{"formula": "ReOsSi2P", "sg": "Pbcn", "xc": "r2SCAN", "D_calc [g cm⁻³]": 11.02, "energy relative to competing phases [meV atom⁻¹]": 81, "atomization energy per atom [eV per atom]": 6.06}
{"formula": "Hf4SbN4Te", "sg": "P2/m, #10", "case": "(111)-oriented surface", "xc": "r2SCAN", "vacuum work function [eV]": 4.50}